First-principles data

r²SCAN on r²SCAN+rVV10 geometries run on clean Mo(110) surface, surface Mo atom (bonded to 10 Mo, and to C and Pt of the adsorbate; 0.1 Å above the adsorbate-free surface's top heavy atom; one of 2 alike) beside the adsorbed product of the step Pt(MeCp)Me3 → Pt(MeCp)Me2* + Me*, coverage 0.89 per nm² (remark: the product may have lower forms) finished: Bader charge of Mo (ground state) = 0.38 e, Bader charge of Mo (with the core hole, counting its charge) = -0.08 e